With MACE-MPA-0 (machine-learned potential), we obtain for rhombohedral AlSc$_5$YN$_7$ (R3m, #160) (uniaxially strained by -3% along [1-100], zero transverse strain) a lowest zone-center optical phonon frequency (negative if imaginary) of 87.92 cm^-1.
With GGA-PBEsol, we obtain for tetragonal ordered Hf$_{0.5}$Ti$_{1.5}$MoPt (I4mm, #107) (-1.2% equibiaxial strain in (110)) a lowest zone-center optical phonon frequency (negative if imaginary) of 67.29 cm^-1.
With Stillinger-Weber (force field), we obtain for rhombohedral ordered ZnS$_{0.6}$Se$_{0.2}$Te$_{0.2}$ (R3m, #160) (+3% equibiaxial strain in (10-10)) a lowest zone-center optical phonon frequency (negative if imaginary) of 40.83 cm^-1.
Calculations on monoclinic ordered InP$_{0.6}$As$_{0.2}$Sb$_{0.2}$ (Cm, #8) (+0.75% equibiaxial strain in (001)) with r²SCAN yield a lowest zone-center optical phonon frequency (negative if imaginary) of 44.46 cm^-1.